Calculated properties

A configurationally random alloy of HgxMg1−xS (x = 0.491) [F-43m] was studied in r2SCAN+rVV10, where its cell volume per atom equals 24 Å3/atom.
Within r2SCAN+rVV10 with HSE06 band edges, Rb vacancy in Rb3Pr3P4S16 [P-1] (site 2i at 0.11 0.19 0.25, in the growth that favours it most) (remark: further charges may be stable) is found to have a formation energy ΔE_f with the Fermi level at the center of the bandgap of 0.03 eV.
Within r2SCAN with HSE06 band edges, N on the Ge site in tetragonal Al2GeSe [I-42d] (in the growth that favours it most) is found to have a formation energy at the VBM for charge state +1 of 1.51 eV, a formation energy at the VBM for charge state 0 of 2.97 eV and a formation energy at the VBM for charge state -1 of 3.91 eV.
The (010) surface of orthorhombic BaMg2Pt intermetallic [Cmcm] (Ba-terminated, with 2 Mg beneath) was studied in r2SCAN meta-GGA, where its E_surf equals 0.5 J m⁻².
Within r2SCAN+rVV10, the (11-2) surface of BaAu2Sb2 [P21/m] (ending in Au over Sb) is found to have a work function φ of 4.0 eV.
Within HSE06 hybrid DFT, the rhombohedral ordered Ga1.5Al0.5O3(01-12) surface [R-3] (terminated by 2 O, with GaAl, 2 O and 2 Ga beneath, from the bulk band edges) is found to have an electron affinity (EA) of 3.9 eV.
A Ge interstitial in monoclinic Ca4GeN4 [P2_1/c] was studied in r2SCAN with HSE06 band edges (remark: further charges may be stable), where its N_unpaired (q = +2) equals 0.00, its N_unpaired (q = 0) equals 2, its N_unpaired (q = -1) equals 1 and its N_unpaired (q = -2) equals 0.00.
The (10-1) surface of PdScF6 [P-1] (ending in F over 2 F, from the bulk band edges) was studied in HSE06 hybrid DFT, where its electron affinity (EA) equals 6.4 eV.